DFT results

Within r²SCAN+U, Li2BiCo3O8 (R-3m) is found to have a free path beyond which half of the heat is carried at 300 K by the Boltzmann equation in r2SCAN+U of 95.8 nm and a mean lattice thermal conductivity with one isotope of each element at 300 K by the Boltzmann equation in r2SCAN+U of 25.09 W/(m K).